Calculations on a Ga atom (bonded to 4 O at 1.83 to 1.87 Å) (the higher in coupling of 2 such) in a-InGaZnO4 (low density, 4.75 g/cc) (pristine, quenched model 5) with LAK on r2SCAN geometries (remark: such values missed their lab check; a learned potential made the glass) yield a quadrupole coupling C_Q of ⁷¹Ga of 7.7 MHz. Calculations on a Ga atom (bonded to 4 O; 3.01 Å from the defect) at interstitial H (charge -1; as a hydroxyl; nearest metals Ga at 2.3 Å, Ga at 2.4 Å, Ga at 2.4 Å, Ga at 2.9 Å and Ga at 3.0 Å) in amorphous gallium-zinc oxide (5:1 Ga:Zn) with LAK on r2SCAN geometries (remark: such values missed their lab check; a learned potential made the glass; metals trap two of the electrons, and in HSE06 such forms are almost never as stable as charge +1) yield a quadrupole coupling C_Q of ⁷¹Ga of 35.3 MHz.